Computed values

crystal; space group; theory; remark; magnetization M [μ_B/atom]; measured
Ba2YIrO6; Fm-3m; r²SCAN; -; 0.20; -
FeSi₂; Cmce, orthorhombic; r²SCAN+rVV10; -; 0.00; -
CaMg₁₅Te₈S₈; C2, monoclinic; HSEsol; -; 0.00; -
HoCrO₄; I4₁/amd, tetragonal; r²SCAN+U; 4f moments left out; 0.17; -
α-Fe₂O₃; -; r²SCAN+U; -; 0.00; saturation moment per atom = 0.002 μB (α (hematite), in a saturating field, along perpendicular to [111], weak ferromagnetic moment of canted antiferromagnet)
Ba₃CaIr₂O₉; P-3m1, trigonal; r²SCAN; the magnetic order is undecided; 0.00; -
In3AlP4; P-4m2; r²SCAN; -; 0.00; -
Rb₃Nb(O₂)₄; I-42m, tetragonal; r²SCAN; -; 0.00; -
Ag(SeO₃)Br; P-1, triclinic; r²SCAN+rVV10; -; 0.00; -
Bi₁₂MnIn₃O₂₈; P1, triclinic; r²SCANh; the magnetic order is undecided; 0.05; -
TiTe7Se8O32; P1; r²SCANh; -; 0.00; -
double perovskite Sr₂ScNbO₆; P2₁/c, monoclinic; r²SCAN; -; 0.00; -